DFT results

HSE06 predicts that missing oxygen atom in the amorphous In₂O₃ network (structure 5, 180 atoms per cell) (remark: a learned potential made the glass; not checked against measurements) has a long-range migration barrier from the deepest site (charge +2) of 1.14 eV.
HSE06 (relaxed in HSE06) gives interstitial H in a-InGaZnO₄ at a reduced density of 5.24 g/cm³ (structure 6, 168 atoms per cell) (remark: a learned potential made the glass; the activation energy is too high, to judge by measurements) a long-range migration barrier from the deepest site (charge +1) of 1.45 eV.
r2SCAN predicts that interstitial hydrogen in amorphous Ga₂O₃ (structure 5, 180 atoms per cell) (remark: a learned potential made the glass; the activation energy is too high, to judge by measurements) has a long-range migration barrier from the deepest site (charge +1) of 1.41 eV.
HSE06 gives interstitial hydrogen in amorphous indium gallium zinc oxide (In:Ga:Zn = 10:1:1) (structure 6, 177 atoms per cell) (remark: a learned potential made the glass; the activation energy is too high, to judge by measurements) a long-range migration barrier from the deepest site (charge +1) of 1.45 eV.